Compound  Case  Method  Remark  Result
Hf0.5Zr0.5O2 in the polar orthorhombic Pca2_1 structure with Al replacing 12.5% and Si replacing 6.25% of the cations, charge-balanced by vacancies on 3.12% of the O sites  stress-free, one quasi-random Hf13Zr13Al4Si2O62 cell  HSE06  the polar phase is strongly distorted  mean static permittivity (at fixed strain) 23.9; static permittivity along the long axis a (at fixed strain) 19.9; static permittivity along b (at fixed strain) 25.0; static permittivity along the polar axis c (at fixed strain) 26.9
calcium-doped tetragonal HfO2 (space group P42/nmc) with Ca on 6.25% of its cation sites and compensating vacancies on 3.12% of its O sites  clamped to the polar phase's (111) plane at -2% biaxial strain, in its own lowest orientation, one quasi-random Hf30Ca2O62 cell  r2SCAN  the same calculation in r2SCAN+rVV10 missed its lab check; the tetragonal cell is distorted, and is tetragonal only on average  mean static permittivity (at fixed strain) 23.0; static permittivity normal to the film (at fixed strain, with its fourfold axis at about 55° to the film's normal) 25.5; lowest principal static permittivity (at fixed strain) 20.7; middle principal static permittivity (at fixed strain) 22.6; highest principal static permittivity (at fixed strain) 25.7